LiMnFeSiN4 (I-4) by r2SCAN meta-GGA (remark: the magnetic order is undecided) -> maximum local magnetic moment 3.32 Bohr magnetons, net magnetization 0.28 T, magnitude of the spin polarisation P at the Fermi energy 100 %, energetic preference for ferromagnetism over the lowest-lying alternative ordering -298 meV per magnetic atom
HfPo2Te3 (Cmcm, No. 63) by vdW-DF-cx -> average volume per atom 33.9 A^3/atom